ScAl (Pm-3m), tungsten diffusing by the vacancy mechanism, substitutional on the Al site, paired with V_Al
functional: DFT-r2SCAN
remark: not checked against measurements; the whole cell distorts, so it may depend on the cell's size; an upper bound; activation energies built on it missed their lab check
activation energy for migration in three dimensions: 2.95 eV
peak energy of the highest impurity–vacancy exchange step, measured from the most strongly bound impurity–vacancy pair: 2.89 eV

added Al atom in a-SiCN:H (H content 21 at.%), 0 charge state, average over supercells
functional: DFT-r2SCAN
remark: the glass is a bond-switching model
Bader charge on the aluminum (Al) atom at the migration transition state: 1.42 e
network deformation energy of the glass in the activated state of the diffusion hop: 3.34 eV

Ti(OH)₂F₂ + H₂O → Ti(OH)₃F + HF (gas-phase protonolysis)
functional: transition-state theory with Eckart tunneling on ωB97M-V//ωB97X-D3(BJ)
remark: this method missed its lab check on rates
common logarithm of the high-pressure limiting rate coefficient in cm³ molecule⁻¹ s⁻¹ at 100 °C: -19.5
common logarithm of the high-pressure limiting rate coefficient in cm³ molecule⁻¹ s⁻¹ at 200 °C: -18.4
common logarithm of the high-pressure limiting rate coefficient in cm³ molecule⁻¹ s⁻¹ at 300 °C: -17.7
common logarithm of the high-pressure limiting rate coefficient in cm³ molecule⁻¹ s⁻¹ at 400 °C: -17.1

surface reaction NH₂NH_ads → NHNH_ads + H_ads on single-crystal Ir(100)
functional: rev-vdW-DF2
remark: not checked against measurements
reaction energy relative to isolated adsorbed species, without coadsorbate interactions: -0.85 eV

(0001) face of beta-Si₃N₄ with surface densities of 6.0 nm⁻² F and 6.0 nm⁻² NH, C atom (bonded to H, O and 2 C) of intact adsorbed AlMe2(OiPr), areal coverage of 0.67 per square nanometer
functional: r2SCAN ΔSCF on r2SCAN+rVV10 geometries
remark: not checked against measurements; at best metastable, as a reacted form is lower
ΔBE(C 1s) vs. C bonded to H, O and 2 C in AlMe2(OiPr)(g): -0.88 eV
initial-state part of the C 1s shift (relative to C bonded to H, O and 2 C in gaseous AlMe2(OiPr)): -0.08 eV
final-state (screening) contribution to the C 1s core-level binding-energy shift relative to C bonded to H, O and 2 C in gaseous AlMe2(OiPr): -0.80 eV

ferroelectric orthorhombic hafnium(IV) oxide, substitutional tantalum impurity at the hafnium site paired with a substitutional magnesium impurity at the hafnium site, charge 0, spin 1/2, about C1 symmetry, nucleus: Ta with 7 O at 1.86 to 2.22 Å, part of the defect, 3.49 Å from the atom with the most spin
functional: DFT-HSE06
remark: transition-metal guests' couplings missed their lab check; this charge is never the stable one; the PAW potential made test molecules' isotropic parts too large; the electron may be partly the host's own; the isotropic part lacks core polarization; in a test radical the isotropic part was over 25% off the all-electron value
smallest-magnitude principal value of the ¹⁸¹Ta hyperfine coupling tensor: -0.52 MHz
intermediate-magnitude principal value of the ¹⁸¹Ta hyperfine coupling tensor: -0.77 MHz
¹⁸¹Ta hyperfine tensor principal value of largest magnitude: -0.89 MHz

α-quartz silicon(IV) oxide, substitutional zirconium impurity at the silicon site paired with a substitutional gallium impurity at the silicon site, q = 0, S = 1/2, approximately C1 symmetry
functional: r2SCAN on HSE06 geometries
remark: HSE06, which gave the structure, may spread the hole too far
spin population summed over all Ga atoms: -0.01 electrons
spin population summed over all O atoms: 1.02 electrons
spin population summed over all Si atoms: 0.00 electrons
spin population summed over all Zr atoms: -0.01 electrons

nickel monoaluminide (Pm-3m), atomic Cl adsorbate on the (110)-oriented surface, unreconstructed, with the step along [1-11], on the vicinal (5 4 -1) surface with terraces 10.5 Å wide, one Cl per 9.9 Å of step, with Cl at the step, bonded to 1 Ni of the step's edge, 1 Al of the terrace and 1 Ni of the terrace
functional: DFT-PBEsol
vertical position with respect to the bulk-terminated step edge (positive upward): 1.76 Å
lateral offset from the unrelaxed step edge toward the lower terrace: -1.44 Å
nearest Cl–Ni separation: 2.29 Å

La_Mo point defect in suspended monolayer 2H-MoSe₂
functional: r2SCAN+rVV10 with spin–orbit coupling
remark: its spin or shape changed in this method; such values missed their lab check
acceptor ionization energy (0/-): 0.70 eV
(0/-) defect level below the bottom of the conduction band: 0.77 eV
(0/-1) charge transition level relative to the vacuum level: -4.78 eV
(-/2-) defect level above the top of the valence band: 1.47 eV
(-/2-) defect level below the bottom of the conduction band: -0.01 eV
(-1/-2) charge transition level relative to the vacuum level: -4.01 eV

c-boron nitride, missing nitrogen atom paired with a substitutional magnesium impurity at the boron site, charge 0, atom: B with 3 N at 1.50 to 1.53 Å, 1.7 Å from the defect
functional: r2SCAN ΔSCF
remark: such values missed their lab check, which had only other elements
B 1s XPS chemical shift relative to the defect-free host: -0.46 eV
initial-state contribution to the B 1s core-level shift relative to the perfect crystal: 0.43 eV
final-state contribution to the B 1s core-level shift relative to the perfect crystal: -0.89 eV

2H-MoTe2 (P63/mmc) with Sb on 6.25% of the Te sites (1.6×10²¹ cm⁻³), bulk layered crystal, periodic array of neutral dopants, at the undoped r2SCAN+rVV10 lattice, no spin-orbit coupling
functional: r2SCAN on r2SCAN+rVV10 geometries
remark: not checked against measurements; its carriers are neither clearly free nor bound; the valence band edge is ill-defined
dopant-induced energy shift of the lowest-lying state split from the valence-band edge: -0.324 eV
spectral weight of the lowest VBM-derived level: 26 %
valence band edge shift due to doping (second split component from the bottom): 0.302 eV
spectral weight of the second-lowest sublevel of the split valence band edge: 69 %

third intermediate in the aqueous cleavage of the Si-Si bond of Si(SiH3)F2-SiH3 (a cluster model of silicon) by HF2⁻, 4 further explicit waters, etchant at 1 mol/L, associative path; at this point: with the bond broken and a new group on the center
functional: B3LYP-D4/C-PCM
d(Si–Si) for the bond to the leaving group: 5.434 Å

gaseous Nb(NMe2)3, name: tris(dimethylamido)niobium
functional: binary-encounter-Bethe (BEB) theory on G0W0 levels//ωB97X-D3(BJ)
remark: not checked against measurements
maximum of the total ionization cross section σ_ion(E) for electron collisions: 33.8 Å²
E(σ_max) for electron-impact ionization: 70 eV

alpha-germanium, substitutional mercury, at the measured lattice, charge 0, spin 1, about C3v symmetry, nucleus: Ge with 4 Ge at 2.45 Å, 6.19 Å from the atom with the most spin, mean of 6 alike
functional: r2SCAN on HSE06 geometries
remark: the ground state is unsure; probably depends on the cell's size; sensitive to the k-mesh
N↑ − N↓ in the atom's Voronoi cell: 0.033 electrons

I2 adsorbed on silicon-terminated RhSi(011) with the MnP structure (lattice axes b < a < c) and a precoverage of 8.8 Cl per nm², 1.58 nm² surface supercell
functional: rev-vdW-DF2
adsorbate net charge from Bader charge analysis: 0.02 e
work function change upon adsorption, ΔΦ: 0.10 eV
highest harmonic wavenumber of the adsorbate: 134 cm⁻¹

uncovered TiN(100) substrate, one impact of a neutral 15 eV Ar atom, θin = 0°, aimed 0.1 Å from the topmost atom, here N, along a line 0.10 Å from N in the top level and 0.10 Å from Ti 2.2 Å below the top level, surface at 0 K, depth below the host's top atom, negative if above
functional: r2SCAN molecular dynamics
remark: one trajectory, not a mean
projectile depth after 1.3 fs: -3.59 Å
projectile depth after 8.9 fs: -2.94 Å
projectile depth after 16.7 fs: -2.29 Å
projectile depth after 25.2 fs: -1.65 Å
projectile depth after 44.6 fs: -1.02 Å
projectile depth after 47.2 fs: -1.03 Å

amorphous oxide of In and Zn in the atomic ratio 2:1, O atom (bonded to 3 In and 1 Zn; 3.51 Å from the defect) at an O vacancy with one H 2.7 Å away (charge -1; as H on metal; the missing O was bonded to 3 In and 1 Zn; the metals nearest to the vacant site are In at 1.5 Å, In at 2.1 Å, Zn at 2.2 Å, In at 2.4 Å and In at 3.7 Å)
functional: DFT-r2SCAN
remark: such values missed their lab check; a learned potential made the glass; it may ionize in a larger cell; metals trap two of the electrons, and in HSE06 such forms are almost never as stable as charge +1
¹⁷O quadrupole coupling constant (C_Q): -1.29 MHz
electric field gradient asymmetry parameter: 0.32

GeO₂ layer on the (111) surface of germanium, Ge atom (bonded to 3 Ge at 2.48 to 2.50 Å; 0.0 Å from the defect's centre; 0.5 Å into the Ge from the interface) at a Ge dangling bond (backed by three Ge) (charge -1; 0.5 Å into the Ge from the interface) in a stack
functional: r2SCAN ΔSCF on HSE06 geometries
remark: atoms' shifts narrowly missed their lab check; one small model of the interface
Ge 2p core-level shift relative to the same atom in the defect-free structure: -1.04 eV

wurtzite AlN (P63mc), S on N's site next to S on N's site, charge -1, spin 1/2, about Cs symmetry, nucleus: N with 4 Al at 1.85 to 1.91 Å, 3.25 Å from the atom with the most spin
functional: DFT-HSE06
isotropic hyperfine parameter A_iso of ¹⁴N: 32.0 MHz
¹⁴N anisotropic hyperfine constant b (A∥ = a + 2b): 2.21 MHz
¹⁴N quadrupole coupling constant e²qQ/h: -0.25 MHz
asymmetry parameter η: 0.24
N↑ − N↓ in the atom's Voronoi cell: 0.062 electrons
s-projected spin magnetization within the atom's PAW sphere: 0.010 electrons

h-BN-like bulk Al₀.₆₇Sc₀.₃₃N (layers kept flat) with 4.17% cation-site Zn and 4.17% anion-site O substitution, stress-free, Al₃₀Sc₁₆Zn₂N₄₆O₂ SQS supercell, one configuration
functional: DFT-PBEsol
remark: not checked against measurements
energy relative to the wurtzite phase: 51.3 meV per formula unit

vitreous MgSiO₃, one N2 molecule, at the minimum-energy site of one simulation cell, centre 2.36 Å from the closest atom of the guest-free glass, closest contact N···Mg = 2.30 Å
functional: PBE0-D3(BJ) on r2SCAN+rVV10 geometries
remark: not checked against measurements; a learned potential made the glass
solution energy (relative to the free gas, negative if bound): 0.45 eV

gaseous TeCl(NHtBu), name: (tert-butylamido)chlorotellurium
functional: CCSD(T)//ωB97X-D3(BJ)
remark: not checked against measurements; the ion is at best metastable
adiabatic IP: 7.86 eV

isolated Ag atom adsorbed at the B-type ledge of Zr(0001) (triangular microfacet geometry)
functional: RPBE
remark: the same calculation in r2SCAN+rVV10 missed its lab check on barriers; the program warned about an electronic state; the slab's magnetism may be an artefact
terrace migration energy for hopping, upper terrace: 0.056 eV
Ea for hopping along the step foot: 0.282 eV
step-descent barrier by hopping, from the upper step edge: 0.514 eV
Ehrlich–Schwoebel barrier for hopping (step-descent saddle energy minus terrace saddle energy): 0.512 eV
downhill exchange barrier at the step, from the upper edge: 0.497 eV
Ehrlich–Schwoebel barrier for exchange (step-descent saddle energy minus terrace saddle energy): 0.495 eV

monoclinic (P21/c) HfO2 with C on 1.56% of the anion sites and compensating vacancies on 1.56% of the O sites, stress-free, Hf32CO62 cell
functional: DFT (LDA)
mean strain-clamped static permittivity, electronic plus ionic: 17.4
lowest principal clamped static permittivity ε^S: 14.7
middle principal static relative permittivity at fixed strain: 18.2
largest principal low-frequency dielectric constant, clamped (fixed strain): 19.4

Sr/Ta co-substituted rutile TiO₂ (1 Sr and 2 Ta per 16 f.u., each replacing one Ti), lowest-energy arrangement identified, unstressed, P1, a ≤ b in the ideal rutile setting, single-domain constant-strain response at 0 K
functional: r2SCAN+rVV10 with PBEsol's Born charges and ε∞
remark: this method missed its lab check; the rutile cell can't hold a distortion that may lower it; the field probably drives it into or near another form; the cell is polar, so this may be a frozen ferroelectric's response; undoped rutile TiO2 comes out much too soft
εr along c between E = −1 and +1 MV/cm: 281
induced polarization at 1 MV/cm in the stiffer direction along the c axis: 15.26 μC/cm2
Wst at 1 MV/cm (along c, stiffer sense): 7.52 J/cm³
induced polarization P_ind at E = 1 MV/cm (along c, softer polarity): 34.24 μC/cm2
energy storage density at 1 MV/cm in the softer direction along the c axis: 22.78 J/cm³

a-InGaZnO (In:Ga:Zn = 2:3:1), O atom (bonded to 2 In and 1 Zn; to 1 In, 2 Ga and 1 Zn without the defect; 2.55 Å from the defect) at an O vacancy (charge +2; the missing O was bonded to 2 Ga and 1 Zn; nearest metals Zn at 2.2 Å, In at 2.5 Å, Ga at 2.7 Å, Ga at 3.0 Å and Zn at 3.2 Å)
functional: DFT-r2SCAN
remark: such values missed their lab check; a learned potential made the glass
¹⁷O quadrupole coupling constant (C_Q): 4.87 MHz
electric field gradient asymmetry parameter: 0.63

gaseous Sc(CH3)3
functional: ωB97X-D3(BJ)
μ: 0.57 D

elementary step cyclo[CH(SiI₂)CHCHCHCH]* → cyclo[CH(SiI)CHCHCHCH]* + I* on Si-terminated HfSi (210), axes b < c < a
functional: harmonic transition-state theory on r2SCAN+rVV10//rev-vdW-DF2
remark: the same calculation in rev-vdW-DF2 missed its lab check on barriers
log10 of the forward rate constant in s⁻¹ at 200 °C: 12.3
log10 of the forward rate constant in s⁻¹ at 300 °C: 12.3
log10 of the forward rate constant in s⁻¹ at 400 °C: 12.3
log10 of the backward rate constant in site⁻¹ s⁻¹ at 300 °C and unit coverages: 10.0

sapphire (aluminum(III) oxide), substitutional silicon impurity at the aluminum site paired with a substitutional carbon impurity at the aluminum site, charge -1, spin 1/2, about C1 symmetry, nucleus: C with 2 O at 1.41 to 1.43 Å and 1 Si at 1.79 Å, part of the defect and with the most spin
functional: r2SCAN on HSE06 geometries
remark: in a test radical the isotropic part was over 25% off the all-electron value
isotropic HFCC for ¹³C: 504 MHz
¹³C anisotropic hyperfine parameter b (A∥ = a + 2b): 79.4 MHz

clean Mo(211) surface after uptake of 8.3 Br atoms/nm², removal of one surface atom as Mo(g), surface unit cell of 0.97 nm²
functional: RPBE//r2SCAN+rVV10
remark: not checked against measurements; an upper bound
removal energy at the easiest site found, with any ligands taken from the surface: 6.48 eV

gas-phase dissociative electron attachment e⁻ + Co(MeCp)(chd) → Co(chd) + MeCp⁻, chd: 1,3-cyclohexadiene
functional: B2GP-PLYP-D3(BJ)//ωB97X-D3(BJ)
remark: not checked against measurements; the double hybrid and the other functionals disagree; a ground state's spin is unsure; spin-contaminated
thermochemical onset at 0 K: 4.29 eV

Si dangling bond bonded to two Si atoms and one Ge atom near the interface of a HfO₂/SiO₂ gate stack on strained Si₀.₅Ge₀.₅(001), Si₀.₅Ge₀.₅ at the in-plane lattice constant of Si, 0.5 Å into the Si0.5Ge0.5 from interface 1, the upper (001) face of Si0.5Ge0.5 against SiO2, total charge 0, reaction: Si• + H2 → Si-H + H
functional: HISS
remark: one path at one site in one model; the bonds that change differ from those named; the same calculation in HSE06 missed its lab check
ΔE(∞), reactants and products each at infinite separation: 1.01 eV